{"compound": "nitrogen substituting for oxygen near the interface of amorphous Al₂O₃ on amorphous InGaZn₄O₇", "system": "z = 2.3 Å into a-Al₂O₃ (z = 0 at interface 1), bonding neighbors: 4 Al", "method": "r2SCAN", "remark": "one site in one model; a metastable level in HSE06; includes a wider rearrangement of the stack; not converged with the cell's size; its depth differs with its charge; the same calculation in HSE06 missed its lab check", "transition level above valence band of amorphous InGaZn4O7 (+3/+2) [eV]": 1.20}
{"compound": "nitrogen substituting for oxygen near the interface of amorphous HfO₂ on amorphous InGaZn₄O₇", "system": "a-InGaZn₄O₇ side, 0.8 Å from interface 2, local coordination 1 Hf + 1 In + 2 Zn", "method": "TASK", "remark": "one site in one model; a metastable level in HSE06; includes a wider rearrangement of the stack; not converged with the cell's size; the same calculation in HSE06 missed its lab check", "transition level above valence band of amorphous InGaZn4O7 (+3/+2) [eV]": 1.12}